DFT results

We ran PET-OMat-S (machine-learned potential) on the (0001) facet of VRu3 (P6_3/mmc, No. 194) (6.3 Å film) and found that its surface energy is 2.2 J/m2.

We ran PBEsol on the (100) surface of Sr8Ca (I4/mmm) (12.4 Å film) and found that its surface energy is 0.5 J/m2.

When the (100) surface of Mg2HgZnSe4 (I-42m) (11.9 Å film) is calculated with PET-OMat-S+D3(BJ) (machine-learned potential), the surface energy is 0.9 J/m2.

When the (010) facet of Ag2AsS3 (Imm2, No. 44) (17.1 Å film) is calculated with LDA (remark: doubtful: it includes the strain energy of another functional's geometry), the surface energy is 0.3 J/m2.

We ran r²SCAN on the (10-10) facet of Ga2AlSb3 (P6_3mc, No. 186) (3.7 Å film) and found that its surface energy is 0.4 J/m2.

When the (100) facet of NbRuNiAl (I-4m2, No. 119) (6.0 Å film) is calculated with PET-OMat-S (machine-learned potential), the surface energy is 2.1 J/m2.

We ran PET-OMat-S (machine-learned potential) on the (110) surface of HfZr4Zn (P4/mmm) (8.9 Å film) and found that its surface energy is 1.5 J/m2.

We ran SevenNet-0 (machine-learned potential) on the (11-20) facet of AuAgCuIn (P3m1, No. 156) (7.5 Å film) and found that its surface energy is 0.5 J/m2.